[r²SCAN on HSE06 geometries] monoclinic HfO2 in P21/c, Lu on Hf's site next to W on Hf's site, charge -1, spin 1, about C1 symmetry, nucleus: Lu with 7 O at 2.15 to 2.35 Å, part of the defect, 3.3 Å from the atom with the most spin: atomic spin population (Voronoi partitioning) = 0.002 electrons
[DD-PBE0 on HSE06 geometries] diamond cubic Si in Fd3̄m, (In_Si + Pt_Si) complex, charge 0, spin 1/2, about Cs symmetry, nucleus: Si with 1 Pt at 2.34 Å and 3 Si at 2.34 to 2.35 Å, with the most spin: atomic spin population (Voronoi partitioning) = 0.185 electrons
[r²SCAN on HSE06 geometries] 3C-SiC, Fe_Si center, 3C polytype, charge -1, spin 5/2, about Td symmetry, nucleus: C with 4 Si at 1.87 to 1.89 Å, 4.77 Å from the atom with the most spin, mean of 12 alike: atomic spin population (Voronoi partitioning) = 0.017 electrons
[HSE06] monoclinic ZrO2 in P21/c, Mo on Zr's site, charge 0, spin 1, about C1 symmetry, nucleus: Zr with 7 O at 2.06 to 2.26 Å, 3.45 Å from the atom with the most spin: atomic spin population (Voronoi partitioning) = 0.004 electrons, l = 0 projected spin population in the atom's PAW sphere = 0.001 electrons, d-orbital spin population in the atom's PAW sphere = 0.002 electrons
[PBEsol on HSE06 geometries] HfZrO₄ in Pc, (Sr_Hf + Ti_Hf) complex, polar orthorhombic phase, Hf and Zr in alternate (001) planes, charge -1, spin 1/2, about C1 symmetry, nucleus: Ti with 6 O at 1.77 to 2.22 Å, part of the defect, 3.87 Å from the atom with the most spin (remark: this charge is never the stable one): atomic spin population (Voronoi partitioning) = 0.000 electrons
[HSE06] hexagonal La₂O₃, Zr_La center, charge 0, spin 1/2, about Cs symmetry, nucleus: La with 7 O at 2.37 to 2.78 Å, 3.53 Å from the atom with the most spin, mean of 2 alike (remark: this charge is never the stable one): atomic spin population (Voronoi partitioning) = 0.024 electrons, d-orbital spin population in the atom's PAW sphere = 0.009 electrons, Nf↑ − Nf↓ in the atom's PAW sphere = 0.004 electrons